compound; symmetry; theory; result
La2Pt5Cu5; Pmmm; r2SCAN meta-GGA; "nearest neighbours (Cu–Cu) 2.48 Å; nearest neighbours (Pt–Cu) 2.55 Å; nearest neighbours (La–Cu) 3.01 Å"
Tl5Sb2Br12; C2/m; r²SCAN+rVV10; "electrons per atom (filled shells, Br 4p) 5.3; band centre from the valence band top (filled shells, Br 4p) -2.60 eV"
Ba3CaNp2O9; C2; r²SCAN+U; formation energy -3.3 eV/atom
La6Bi3Sb2Te; C2/m; r²SCAN+rVV10; "states at the Fermi level per eV per atom of its element (Te 5s) 0.001; states at the Fermi level per eV per atom of its element (Te 5p) 0.037"
Nb6RuPd; I4/mmm; r2SCAN meta-GGA; "plasma frequency 4.07 eV; rms Fermi velocity 3.55 ×10⁵ m/s; resistivity times mean free path 12.1 ×10⁻¹⁶ Ω m²; lowest plasma frequency 3.22 eV; highest plasma frequency 4.44 eV; resistivity times mean free path along best axis 10.5 ×10⁻¹⁶ Ω m²"
LaScO2S; P4mm; r2SCAN meta-GGA; "shear modulus 40.0 GPa; Young's modulus 106 GPa; Poisson ratio 0.32; density 4.48 g/cm³; hydrostatic bulk modulus 95.8 GPa; universal anisotropy index 1.6"
Ba8NSe3S3; R-3m; r²SCAN+rVV10; electrons outside the atoms per formula unit 0.37
orthorhombic AgGaS2; -; r2SCAN meta-GGA; "elastic constant (C11) 90.3 GPa; elastic constant (C12) 54.4 GPa; elastic constant (C13) 48.0 GPa; elastic constant (C22) 96.2 GPa; elastic constant (C23) 50.6 GPa; elastic constant (C33) 117 GPa"